Crystal	Space group	System	Theory	Remark	Configuration-coordinate difference ΔQ between the q = -3 and q = -4 equilibrium geometries [amu^½ Å]	Maximum displacement of any atom between the q = -3 and q = -4 geometries [angstrom]
alpha-aluminium oxide	No. 167	Ir-on-Al substitution, N↑ − N↓ equivalent to 1 μB at q = -3 and 0 μB at q = -4	HISS	one charge is never the lowest (negative U); an unsure charge correction	8.88	1.01